DFT results

revPBE predicts that MoSi2-type Hf2Cu [I4/mmm] has a N(E) within ~0.2 eV of E_F of 0.484 states/eV per atom and an avg. Fermi velocity v_F of 4.283 10⁵ m/s.